DFT results

Calculations on spinel Ni2GeO4 (+1.5% [110] uniaxial strain) with vdW-DF2 yield a computed energy band gap of 0.70 eV. With HSE06, we obtain for LaLuP2 (Imma) a computed energy band gap of 0.00 eV.